First-principles data

## reaction Rh(CH3)(PF3)2* + H* → Rh(PF3)2* + CH4* on the Rh(111) surface
r2SCAN+rVV10//rev-vdW-DF2 results
remark: this method puts whole depositions too far uphill; the slab's lower magnetic state isn't used
reaction energy (each species adsorbed separately): 0.20 eV

## interstitial S atom inside a free-standing 2H-WS2 monolayer at +4% biaxial strain
rev-vdW-DF2 results
most stable charge with Fermi level in mid gap: 0.00 e